rev-vdW-DF2 predicts that the reaction cyclo[CH(SiH)CHCHCHCH]* → (Cp)* + SiH* on Si-terminated PtSi(011) (axes b < a < c) (remark: not checked against measurements) has a reaction energy (each species adsorbed separately) of 0.37 eV.
HSE06-D3(BJ)//r2SCAN+rVV10 gives the reaction PH3(g) → PH2* + H* (dissociative adsorption) at the two atoms of one dimer (bare Ge and bare Ge) on clean Si(001)-2×1 (2.36 nm² cell) (remark: not checked against measurements) a reaction energy (from the separated reactants to the product) of -1.72 eV.